1. BrC₁₆Ca₃I (No. 160): r²SCAN+rVV10 total magnetic moment per atom 0.0 Bohr magnetons per atom
2. Zr (No. 194): DFT-r2SCAN mass per unit volume 6.42 g/cm3, energy above the convex hull of competing phases 68 meV atom⁻¹, crystal binding energy relative to isolated atoms 5.62 eV per atom, electronic density of states at the Fermi level N(EF) 1.46 per eV per atom [observed: Zr (hexagonal, P63/mmc): cohesive energy 6.25 eV per atom; Zr (α, P63/mmc): density 6.5 g/cm³]
3. Zr2Fe3Ni (Pmma), (102) surface: DFT-r2SCAN γ_surf 2.3 J m-2
4. B₃In₂O₉Y (No. 15): DFT-HSE06 total magnetic moment per atom 0.0 Bohr magnetons per atom
5. Al₄AuNa₃O₂₄Si₈ (No. 3): DFT-r2SCAN G-modulus 83 GPa, Young's modulus 209 GPa
6. Cs₂O₂₅S₈ (No. 1): r²SCAN+rVV10 G-modulus 6 GPa, Young's modulus 16 GPa
7. GeO₂₀Ti₉ (No. 82): r²SCAN+U G-modulus 65 GPa, Young's modulus 176 GPa
8. BeGe₄Sb₂Ti₃ (No. 129), (001)-oriented surface: DFT-r2SCAN γ_surf 0.9 J m-2
9. GeSe₃Zn (No. 17), (101)-oriented surface: DFT-r2SCAN γ_surf 0.5 J m-2
10. Co2VAl (Fm-3m): DFT-r2SCAN G-modulus 122 GPa, Young's modulus 306 GPa
11. ordered Sr₀.₂₅Ca₀.₇₅HfO₃ (No. 26): DFT-r2SCAN mass per unit volume 7.15 g/cm3, energy above the convex hull of competing phases 6 meV atom⁻¹, crystal binding energy relative to isolated atoms 7.03 eV per atom
12. CrFO (No. 147), scheme: MBD-FI, parts: layers: HSE06+MBD-FI (on r²SCAN+U+rVV10's structures, with its gain from restacking) HSE06 exfoliation energy per unit area with many-body dispersion (MBD-FI) 16.6 meV/Å^2